DFT results

Mg2VF6 [P42/mnm] | r²SCAN+U | DOS effective mass md* of the conduction band 0.34 m_e | conduction band effective density of states Nc at 300 K 5e+18 per cm³ | energy of the next same-spin conduction band above the lowest conduction band 1.08 eV | opposite-spin CB edge relative to the overall CB minimum 0.29 eV | hole effective mass mh* 39 m_e | m*_DOS,h 12 m_e
InUCl5 [C2/c, No. 15] | r²SCAN+U | size of the spin moment per uranium atom with spin-orbit interaction included 1.73 μ_B